Calculated properties

formula	case	theory	remark	result
β-Si3N4(0001) with 6.0 Si-H and 6.0 NH per nm²	etch step (*N)2(*NH)SiH + HF(g) + H2O(g) → (*N)2SiHF···*NH2 + H2O(g) (HF adding across the Si-N back bond (to *NH), with H2O as the proton's relay), cell area 1.50 nm²	HSE06-D3(BJ)//r2SCAN+rVV10 with a ωB97M-V cluster correction	r2SCAN+rVV10 missed its lab check on barriers; a lower path may exist	Ea (from the adsorbed state) 1.27 eV; TS energy relative to isolated reactants 0.35 eV; E(TS) − E(adsorbed products) 0.65 eV
Ge(111), with one H on each top Ge atom	etch step (*Ge)GeH2Cl → *GeCl + GeH2(g) (GeH2 leaving), 1.25 nm² cell	r2SCAN+rVV10	this method missed its lab check on barriers; the products lie above the transition state; the saddle covers only part of the step	reaction barrier height 1.65 eV; overall energy barrier (largest increase from any state to a subsequent one, including desorption) 2.29 eV
α-quartz SiO2(0001) at a coverage of 9.7 F nm⁻²	etch step (*O)SiF3 + H2O(g) → *OH + SiF3(OH)(g) (H2O breaking the last Si-O back bond; once the site has reacted with 1 HF), cell area 1.44 nm²	HSE06-D3(BJ)//r2SCAN+rVV10 with a CCSD(T) cluster correction	r2SCAN+rVV10 missed its lab check on barriers	Ea (from the adsorbed state) 1.35 eV; TS energy relative to isolated reactants 1.07 eV; E(TS) − E(adsorbed products) 1.34 eV
Si0.5Ge0.5(100), with OH on each dimer's Si and H on its Ge, on alternate sides of the row	etch step (*GeH)(*Si)2Si(OH) + HF(g) + HF(g) → (*GeH)(*Si)SiF(OH) + *SiH + HF(g) (HF breaking the Si-Si back bond, with a second HF as the proton's relay), at the Si that starts bonded to O at 1.66, Si at 2.35, Si at 2.36 and Ge at 2.47 Å, whose 2.35 Å bond breaks, 1.22 nm² cell	rev-vdW-DF2//r2SCAN+rVV10	r2SCAN+rVV10 missed its lab check on barriers; one random arrangement of the alloy	Ea (from the adsorbed state) 1.38 eV; TS energy relative to isolated reactants 0.01 eV; E(TS) − E(adsorbed products) 1.01 eV
amorphous HfO2 slab with an areal density of 6.7 OH per nm²	etch step *Hf + *OH + HCl(g) → *Hf-Cl + H2O(g) (HCl turning OH into H2O), 1.19 nm² supercell	RPBE//r2SCAN+rVV10	not checked against measurements; a barrierless path may exist; a higher saddle may lie on the way; a lower path may exist; one patch of a glass that a learned potential made; the saddle covers only a later part of the step	ETS − EIS 0.03 eV; transition state energy with respect to the separated reactants -0.15 eV
otherwise H-passivated GaN(0001) slab with the 2×2 N-adatom structure	reaction OH* + H* → H2O(g) (recombinative desorption) at an adatom and the nearest rest atom (N-H and Ga-OH), 1.05 nm² supercell	HSE06-D3(BJ)//r2SCAN+rVV10	r2SCAN+rVV10 missed its lab check on barriers; the saddle may be that of another motion	forward activation energy 2.66 eV
Si(111), with one OH on each top Si atom	reaction O-H* + InMe3 → O-InMe2* + CH4 (first ligand exchange), cell area 1.15 nm²	HSE06-D3(BJ)//r2SCAN+rVV10 with a ωB97M-V cluster correction	r2SCAN+rVV10 missed its lab check on barriers	activation energy Ea measured from the adsorbed state 0.78 eV; TS energy relative to isolated reactants -0.07 eV; E(TS) − E(adsorbed products) 1.69 eV; overall energy barrier including desorption (largest rise from any state to a subsequent one) 0.78 eV
fluorinated β-Ga2O3(010) with 11.6 F/nm²	ligand transfer F* + SiCl2(CH3)2 → Cl* + SiFCl(CH3)2, which hands Cl to a top Ga atom (originally bonded to 3 F and 2 O), 1.37 nm² supercell	RPBE//r2SCAN+rVV10	r2SCAN+rVV10 missed its lab check on barriers; the surface is metastable, as it has a lower form	Ea from the adsorbed state 0.46 eV; transition state energy with respect to the separated reactants 0.73 eV; reverse reaction barrier with the products still adsorbed 0.70 eV
adsorbate-free InP(111)A in its (2×2) phase	reaction Ga(C2H5)3(g) → Ga(C2H5)2* + C2H5* (dissociative adsorption; Ga(C2H5)2 goes to the P atom and C2H5 to the In atom) at two bonded surface atoms (bare In and bare P), 1.80 nm² supercell	ωB97M-V//r2SCAN+rVV10	r2SCAN+rVV10 missed its lab check on barriers	Ea from the adsorbed state 0.17 eV; ETS relative to separated reactants -0.88 eV; backward reaction barrier 0.70 eV; ΔE‡_overall, largest rise from any state to a subsequent one 0.17 eV
clean InN(0001) surface with indium adatoms in a (2×2) arrangement	reaction C3H8(g) → CH(CH3)2* + H* (dissociative adsorption; CH(CH3)2 goes to the In adatom and H to the In rest atom) at an adatom and the nearest rest atom (bare In and bare In), 1.30 nm² supercell	HSE06-D3(BJ)//r2SCAN+rVV10	r2SCAN+rVV10 missed its lab check on barriers; its electronic state is in doubt; the path was followed in a higher electronic state; the surface has already gained unpaired spins	Ea from the adsorbed state 1.88 eV; ΔE‡_overall, largest rise from any state to a subsequent one 1.88 eV
fluorinated α-Al2O3(0001) with 10.2 F/nm²	ligand transfer F* + GeCl4 → Cl* + GeFCl3, which hands Cl to a top Al atom (originally bonded to 2 O and 2 F), 1.37 nm² supercell	HSE06-D3(BJ)//r2SCAN+rVV10	r2SCAN+rVV10 missed its lab check on barriers; the starting site has a lower form	Ea from the adsorbed state 0.45 eV; transition state energy with respect to the separated reactants -0.03 eV; reverse reaction barrier with the products still adsorbed 0.39 eV